Simulation summary

Q: What does harmonic transition-state theory on optB88-vdW//rev-vdW-DF2 give for the reaction Rh(C2H4)2(Cp)* + H* → Rh(C2H4)2* + CpH* on Rh(111) precovered with 5.1 H per nm² (1.57 nm² cell) (remark: the same calculation in rev-vdW-DF2 missed its lab check on clean surfaces' barriers; the barrier may be too low, as DFT didn't follow the whole path; DFT didn't follow the whole path; may be too fast, as any rise to the separated fragments isn't counted)?
A: The log10(k<sub>f</sub>/s⁻¹) at 200 °C, per site at unit coverages is 2.9, the log10(k<sub>f</sub>/s⁻¹) at 300 °C, per site at unit coverages is 4.7 and the log10(k<sub>f</sub>/s⁻¹) at 400 °C, per site at unit coverages is 6.0.

Task: estimate the harmonic transition-state theory on optB88-vdW//rev-vdW-DF2 result for the reaction Mo((CH3)3CN)2(N(CH3)2)2* → Mo((CH3)3CN)2(CH3NCH2)(N(CH3)2)* + H* on Mo(110) precovered with 2.3 (CH3)3CN per nm² (1.75 nm² cell) (remark: the same calculation in rev-vdW-DF2 missed its lab check on clean surfaces' barriers; may be too fast, as any rise to the separated fragments isn't counted).
Answer: base-10 logarithm of the forward reaction rate constant in s⁻¹ at 200 °C 8.8, base-10 logarithm of the forward reaction rate constant in s⁻¹ at 300 °C 9.4, base-10 logarithm of the forward reaction rate constant in s⁻¹ at 400 °C 9.8 and log10 of the reactive sticking probability at 300 °C, assuming no blocking by the layer -0.2

Task: estimate the harmonic transition-state theory on optB88-vdW//rev-vdW-DF2 result for the dissociation of SiCl2CH3* into SiClCH3* and Cl* on the Si-terminated TiSi(210) surface (lattice parameters b < c < a) (remark: the same calculation in rev-vdW-DF2 missed its lab check on barriers).
Answer: base-10 logarithm of the forward reaction rate constant in s⁻¹ at 200 °C 12.0, base-10 logarithm of the forward reaction rate constant in s⁻¹ at 300 °C 12.2, base-10 logarithm of the forward reaction rate constant in s⁻¹ at 400 °C 12.3 and log10 of the reverse reaction rate per site in s⁻¹ at unit coverages and 300 °C 11.6

Task: estimate the harmonic transition-state theory on rev-vdW-DF2 result for the reaction Ru(C6H6)(chd)* → Ru(cyclo[CCHCHCHCHCH])(chd)* + H* on Ru(0001) precovered with 3.8 CO per nm² (1.59 nm² cell, chd: 1,3-cyclohexadiene) (remark: this method missed its lab check on clean surfaces' barriers).
Answer: base-10 logarithm of the forward reaction rate constant in s⁻¹ at 200 °C 4.8, base-10 logarithm of the forward reaction rate constant in s⁻¹ at 300 °C 6.3, base-10 logarithm of the forward reaction rate constant in s⁻¹ at 400 °C 7.4 and log10 of the reverse reaction rate per site in s⁻¹ at unit coverages and 300 °C -14.9

Task: estimate the harmonic transition-state theory on rev-vdW-DF2 result for the elementary step CO<sub>2</sub>* + * → CO* + O* on tetragonal WSi<sub>2</sub>(112) with Si termination (remark: this method missed its lab check on barriers).
Answer: base-10 logarithm of the forward reaction rate constant in s⁻¹ at 200 °C 6.7, base-10 logarithm of the forward reaction rate constant in s⁻¹ at 300 °C 8.0, base-10 logarithm of the forward reaction rate constant in s⁻¹ at 400 °C 8.9 and log10 of the reactive uptake coefficient per gas-surface collision at T = 300 °C -0.4

Q: What does harmonic transition-state theory on r2SCAN+rVV10//rev-vdW-DF2 give for the reaction Al(C2H5)3* → Al(C2H5)2* + C2H5* on Al/Ni-terminated NiAl(110) precovered with 6.4 CO per nm² (0.94 nm² cell) (remark: the same calculation in rev-vdW-DF2 missed its lab check on clean surfaces' barriers; the saddle has no imaginary mode on a rigid slab; may be too fast, as any rise to the separated fragments isn't counted)?
A: The base-10 logarithm of the forward reaction rate constant in s⁻¹ at 200 °C is 9.1, the base-10 logarithm of the forward reaction rate constant in s⁻¹ at 300 °C is 9.3, the base-10 logarithm of the forward reaction rate constant in s⁻¹ at 400 °C is 9.5 and the log10 of the reactive sticking probability at 300 °C, assuming no blocking by the layer is -1.9.

Task: estimate the harmonic transition-state theory on RPBE//rev-vdW-DF2 result for the decomposition of adsorbed SiFN(CH<sub>3</sub>)<sub>2</sub> to adsorbed SiN(CH<sub>3</sub>)<sub>2</sub> and adsorbed F on the silicon-terminated (10-11) face of hexagonal MoSi<sub>2</sub>.
Answer: base-10 logarithm of the forward reaction rate constant in s⁻¹ at 200 °C 7.3, base-10 logarithm of the forward reaction rate constant in s⁻¹ at 300 °C 8.5, base-10 logarithm of the forward reaction rate constant in s⁻¹ at 400 °C 9.3 and log10 of the reverse reaction rate per site in s⁻¹ at unit coverages and 300 °C 5.3

Task: estimate the harmonic transition-state theory on optB88-vdW//rev-vdW-DF2 result for the elementary step Al(C<sub>2</sub>H<sub>5</sub>)I* → AlI* + C<sub>2</sub>H<sub>5</sub>* on Al<sub>3</sub>Sc(111) with mixed Al/Sc termination (remark: the same calculation in rev-vdW-DF2 missed its lab check on barriers).
Answer: base-10 logarithm of the forward reaction rate constant in s⁻¹ at 200 °C -0.3, base-10 logarithm of the forward reaction rate constant in s⁻¹ at 300 °C 1.8, base-10 logarithm of the forward reaction rate constant in s⁻¹ at 400 °C 3.2 and log10 of the reverse reaction rate per site in s⁻¹ at unit coverages and 300 °C 6.0

Task: estimate the harmonic transition-state theory on RPBE//rev-vdW-DF2 result for the conversion of adsorbed Ti(NH)I<sub>2</sub> to adsorbed Ti(HI)NI on the N/Ti-terminated TiN(100) surface.
Answer: base-10 logarithm of the forward reaction rate constant in s⁻¹ at 200 °C -15.8, base-10 logarithm of the forward reaction rate constant in s⁻¹ at 300 °C -10.7, base-10 logarithm of the forward reaction rate constant in s⁻¹ at 400 °C -7.1 and log10 k<sub>b</sub>(300 °C) in s⁻¹, backward reaction 9.5

Task: estimate the harmonic transition-state theory on rev-vdW-DF2 result for the fragmentation of a C6 chain adsorbed on Ir(211) into 2 surface-bound CCC species (chain-C6: a chain of bare carbon atoms) (remark: this method missed its lab check on barriers; a much lower path may exist).
Answer: base-10 logarithm of the forward reaction rate constant in s⁻¹ at 200 °C -6.3, base-10 logarithm of the forward reaction rate constant in s⁻¹ at 300 °C -2.7, base-10 logarithm of the forward reaction rate constant in s⁻¹ at 400 °C -0.2 and log10 of the reverse reaction rate per site in s⁻¹ at unit coverages and 300 °C -5.8

Task: estimate the harmonic transition-state theory on rev-vdW-DF2 result for surface decomposition of CH<sub>3</sub>Cl* to CH<sub>3</sub>* + Cl* on the Al termination of Al<sub>3</sub>Ta(110) (remark: this method missed its lab check on barriers).
Answer: base-10 logarithm of the forward reaction rate constant in s⁻¹ at 200 °C 6.6, base-10 logarithm of the forward reaction rate constant in s⁻¹ at 300 °C 7.7, base-10 logarithm of the forward reaction rate constant in s⁻¹ at 400 °C 8.4, log10 of the reverse reaction rate per site in s⁻¹ at unit coverages and 300 °C -8.2 and log10 of the reactive uptake coefficient per gas-surface collision at T = 300 °C -4.2

Task: estimate the harmonic transition-state theory on RPBE//rev-vdW-DF2 result for the reaction Al(N(CH3)2)(Me-amd)* → Al(N(CH3)2)* + Me-amd* on Al-terminated θ-CuAl2(001) (Me-amd: N,N'-dimethylacetamidinate).
Answer: base-10 logarithm of the forward reaction rate constant in s⁻¹ at 200 °C 9.9, base-10 logarithm of the forward reaction rate constant in s⁻¹ at 300 °C 10.5, base-10 logarithm of the forward reaction rate constant in s⁻¹ at 400 °C 11.0 and log10 of the reverse reaction rate per site in s⁻¹ at unit coverages and 300 °C 3.7

Task: estimate the harmonic transition-state theory on rev-vdW-DF2 result for the reaction CH3C(C)CH* → CH2C(C)CH* + H* on N-terminated ε-TaN(10-11) (remark: this method missed its lab check on barriers).
Answer: base-10 logarithm of the forward reaction rate constant in s⁻¹ at 200 °C 0.3, base-10 logarithm of the forward reaction rate constant in s⁻¹ at 300 °C 2.3, base-10 logarithm of the forward reaction rate constant in s⁻¹ at 400 °C 3.7 and log10 of the reverse reaction rate per site in s⁻¹ at unit coverages and 300 °C 1.8

Q: What does harmonic transition-state theory on RPBE//rev-vdW-DF2 give for the reaction TiF* + H* → Ti* + HF* on Si-terminated C54-TiSi2(111) (remark: the saddle is only one stage's, and another may be higher; DFT didn't follow the whole path; the saddle is mainly another motion than the bond's breaking)?
A: The log10(k<sub>f</sub>/s⁻¹) at 200 °C, per site at unit coverages is -8.3, the log10(k<sub>f</sub>/s⁻¹) at 300 °C, per site at unit coverages is -4.2, the log10(k<sub>f</sub>/s⁻¹) at 400 °C, per site at unit coverages is -1.3 and the log10 of the reverse reaction rate per site in s⁻¹ at unit coverages and 300 °C is 13.1.

Q: What does harmonic transition-state theory on RPBE//rev-vdW-DF2 give for surface decomposition of SiH<sub>3</sub>Cl* to SiH<sub>2</sub>Cl* + H* on the Si termination of Mo<sub>3</sub>Si(110)?
A: The base-10 logarithm of the forward reaction rate constant in s⁻¹ at 200 °C is 10.2, the base-10 logarithm of the forward reaction rate constant in s⁻¹ at 300 °C is 10.8, the base-10 logarithm of the forward reaction rate constant in s⁻¹ at 400 °C is 11.2 and the log10 of the reactive uptake coefficient per gas-surface collision at T = 300 °C is 0.0.

Task: estimate the harmonic transition-state theory on r2SCAN+rVV10//rev-vdW-DF2 result for the reaction C2H5* → C2H4* + H* on Mo/N-terminated β-Mo2N(001) (remark: the same calculation in rev-vdW-DF2 missed its lab check on barriers).
Answer: base-10 logarithm of the forward reaction rate constant in s⁻¹ at 200 °C 8.5, base-10 logarithm of the forward reaction rate constant in s⁻¹ at 300 °C 9.2, base-10 logarithm of the forward reaction rate constant in s⁻¹ at 400 °C 9.8 and log10 of the reverse reaction rate per site in s⁻¹ at unit coverages and 300 °C 4.7

Task: estimate the harmonic transition-state theory on r2SCAN+rVV10//rev-vdW-DF2 result for the dissociation of adsorbed PF into F and P adatoms on Si-terminated PtSi(011) (lattice constants b < a < c) (remark: the same calculation in rev-vdW-DF2 missed its lab check on barriers).
Answer: base-10 logarithm of the forward reaction rate constant in s⁻¹ at 200 °C 8.4, base-10 logarithm of the forward reaction rate constant in s⁻¹ at 300 °C 9.1, base-10 logarithm of the forward reaction rate constant in s⁻¹ at 400 °C 9.6 and log10 of the reverse reaction rate per site in s⁻¹ at unit coverages and 300 °C -3.1

Task: estimate the harmonic transition-state theory on r2SCAN+rVV10//rev-vdW-DF2 result for surface decomposition of CH<sub>3</sub>N* to CH<sub>2</sub>N* + H* on the Si termination of NbSi<sub>2</sub>(10-12) (remark: the same calculation in rev-vdW-DF2 missed its lab check on barriers; the surface itself rearranges).
Answer: base-10 logarithm of the forward reaction rate constant in s⁻¹ at 200 °C 4.0, base-10 logarithm of the forward reaction rate constant in s⁻¹ at 300 °C 5.5, base-10 logarithm of the forward reaction rate constant in s⁻¹ at 400 °C 6.6 and log10 of the reverse reaction rate per site in s⁻¹ at unit coverages and 300 °C 7.0

Task: estimate the harmonic transition-state theory on RPBE//rev-vdW-DF2 result for the reaction N(CH3)2* → CH3NCH2* + H* on Si-terminated NiSi2(111).
Answer: base-10 logarithm of the forward reaction rate constant in s⁻¹ at 200 °C 2.8, base-10 logarithm of the forward reaction rate constant in s⁻¹ at 300 °C 4.5, base-10 logarithm of the forward reaction rate constant in s⁻¹ at 400 °C 5.7 and log10 of the reverse reaction rate per site in s⁻¹ at unit coverages and 300 °C 9.6

Task: estimate the harmonic transition-state theory on RPBE//rev-vdW-DF2 result for the reaction Ir(CH3C(CH2)CH3)F5* → IrF5* + CH3C(CH2)CH3* on Al/Ir-terminated IrAl(110) (remark: the path may rise further; only an estimate, as no saddle converged).
Answer: base-10 logarithm of the forward reaction rate constant in s⁻¹ at 200 °C 9.8, base-10 logarithm of the forward reaction rate constant in s⁻¹ at 300 °C 10.3, base-10 logarithm of the forward reaction rate constant in s⁻¹ at 400 °C 10.6 and log10 of the reverse reaction rate per site in s⁻¹ at unit coverages and 300 °C 6.4

Task: estimate the harmonic transition-state theory on r2SCAN+rVV10//rev-vdW-DF2 result for CH<sub>3</sub>CCH<sub>2</sub>(a) → CH<sub>3</sub>CCH(a) + H(a) on CoSi(100)-Co/Si (remark: the same calculation in rev-vdW-DF2 missed its lab check on barriers; the slab's lower magnetic state isn't used).
Answer: base-10 logarithm of the forward reaction rate constant in s⁻¹ at 200 °C 2.4, base-10 logarithm of the forward reaction rate constant in s⁻¹ at 300 °C 4.3, base-10 logarithm of the forward reaction rate constant in s⁻¹ at 400 °C 5.6 and log10 of the reverse reaction rate per site in s⁻¹ at unit coverages and 300 °C 9.4

Q: What does harmonic transition-state theory on rev-vdW-DF2 give for cyclo[CH(SiH<sub>3</sub>)CHCHCHCH]* -> (Cp)* + SiH<sub>3</sub>* on Si-terminated TaSi<sub>2</sub>(10-12) (remark: this method missed its lab check on barriers; an adsorbed state has a lower form, perhaps behind a barrier)?
A: The base-10 logarithm of the forward reaction rate constant in s⁻¹ at 200 °C is 10.7, the base-10 logarithm of the forward reaction rate constant in s⁻¹ at 300 °C is 11.1 and the base-10 logarithm of the forward reaction rate constant in s⁻¹ at 400 °C is 11.4.

Q: What does harmonic transition-state theory on optB88-vdW//rev-vdW-DF2 give for the reaction Al(N(CH<sub>3</sub>)<sub>2</sub>)* → Al* + N(CH<sub>3</sub>)<sub>2</sub>* on Al/Rh-terminated RhAl(110) (remark: the same calculation in rev-vdW-DF2 missed its lab check on barriers)?
A: The base-10 logarithm of the forward reaction rate constant in s⁻¹ at 200 °C is -0.7, the base-10 logarithm of the forward reaction rate constant in s⁻¹ at 300 °C is 1.4, the base-10 logarithm of the forward reaction rate constant in s⁻¹ at 400 °C is 2.9 and the log10 of the reverse reaction rate per site in s⁻¹ at unit coverages and 300 °C is 10.0.

Q: What does harmonic transition-state theory on r2SCAN+rVV10//rev-vdW-DF2 give for HCHO(ads) → HCO(ads) + H(ads) on Al-terminated γ-TiAl(110) (remark: the same calculation in rev-vdW-DF2 missed its lab check on barriers; the slab's lower magnetic state isn't used)?
A: The base-10 logarithm of the forward reaction rate constant in s⁻¹ at 200 °C is 6.1, the base-10 logarithm of the forward reaction rate constant in s⁻¹ at 300 °C is 7.4, the base-10 logarithm of the forward reaction rate constant in s⁻¹ at 400 °C is 8.3, the log10 of the reverse reaction rate per site in s⁻¹ at unit coverages and 300 °C is 6.2 and the log10 of the reactive uptake coefficient per gas-surface collision at T = 300 °C is 0.0.

Q: What does harmonic transition-state theory on rev-vdW-DF2 give for the reaction TiI4* + AlH2* → AlH2I* + TiI3* on Al-terminated Al3Ti(110) (remark: this method missed its lab check on barriers)?
A: The log10(k<sub>f</sub>/s⁻¹) at 200 °C, per site at unit coverages is 10.5, the log10(k<sub>f</sub>/s⁻¹) at 300 °C, per site at unit coverages is 10.9, the log10(k<sub>f</sub>/s⁻¹) at 400 °C, per site at unit coverages is 11.2 and the log10 of the reverse reaction rate per site in s⁻¹ at unit coverages and 300 °C is 8.6.